| formula | space group | system | functional | remark | formation energy [eV per atom] |
|---|---|---|---|---|---|
| cubic Zr2SiN4 | Fd-3m | - | MACE-MPA-0 (machine-learned potential) | - | -1.19 |
| anti-PbCl2-type Cs2Se | - | started as P21/c | SevenNet-0 (machine-learned potential) | - | -1.07 |
| tetragonal Pb3Hf3Al2C2 | P-4m2 | - | r2SCAN meta-GGA | doubtful: it includes the strain energy of another functional's geometry | 0.28 |
| monoclinic In5GaSb3As3 | Cm | - | WC | doubtful: it includes the strain energy of another functional's geometry | -0.12 |